Task: estimate the HISS result for As on Ga's site with added H near the interface of Al2O3 on As-terminated In0.5Ga0.5As(001) (8.3 Å into the In0.5Ga0.5As from interface 1, the upper As-terminated (001) face of In0.5Ga0.5As against Al2O3) (remark: one site in one model; one charge is only metastable; the passivant doesn't stay bonded at the defect; the same calculation in HSE06 missed its lab check).
Answer: Et − Ev (+1/0), In0.5Ga0.5As 1.02 eV and Et − Ev (+1/-1), In0.5Ga0.5As 0.92 eV